V3TiO8 (space group Immm, #71) by DFT-PBE => density of states within about 0.4 eV of the Fermi level 0.489 states/eV per atom, spin polarisation near the Fermi level 88.97 %, largest spin moment on one atom 0.804 μB
Al2AgCo (space group P4/mmm, #123), ferromagnetic (110) sheets with alternating magnetization by DFT-PBEsol => density of states within about 0.4 eV of the Fermi level 0.481 states/eV per atom, largest spin moment on one atom 0.000 μB, energy relative to the ferromagnetic start 25.96 meV per Co atom
Ba3TaTi2O9 (space group P4/mmm), +2% biaxial strain in the (001) plane, other dimensions held by DFT-r2SCAN => density of states within about 0.4 eV of the Fermi level 0.203 states/eV per atom, energy relative to the unstrained cell 13.01 meV/atom, mean in-plane stress, positive in tension 7.899 GPa
Sn6AgCuAu4 (space group P3m1, #156), +1.5% uniaxial strain parallel to [0001] by DFT-r2SCAN => density of states within about 0.4 eV of the Fermi level 0.326 states/eV per atom
VWO4 (space group Pmma, #51), non-spin-polarized by RPBE => density of states within about 0.4 eV of the Fermi level 0.583 states/eV per atom
Al8CuPtIr2 (space group C222, #21), +1.2% uniaxial strain parallel to [001] by DFT-PBEsol (remark: doubtful: the average over energy may be far from the value at the Fermi level itself, and can even change the other way) => density of states within about 0.4 eV of the Fermi level 0.426 states/eV per atom
iron thiogermanate (space group Fd-3m, #227), under biaxial strain of +1.6% in the (001) plane, other dimensions fixed by DFT-PBE => density of states within about 0.4 eV of the Fermi level 0.548 states/eV per atom
Ti3TaCo12 (space group R-3m) by DFT (LDA) => density of states within about 0.4 eV of the Fermi level 1.185 states/eV per atom
W3TiSi8 (space group Immm, #71) by DFT-r2SCAN (remark: doubtful: the average over energy may be far from the value at the Fermi level itself, and can even change the other way) => density of states within about 0.4 eV of the Fermi level 0.237 states/eV per atom
Sb (space group P4/mmm) by WC => density of states within about 0.4 eV of the Fermi level 0.530 states/eV per atom
Ag4Rh (space group I4/m, #87) by DFT-PBE => density of states within about 0.4 eV of the Fermi level 0.554 states/eV per atom
AuGaTe2 (space group P-6m2) by DFT (LDA) => density of states within about 0.4 eV of the Fermi level 0.467 states/eV per atom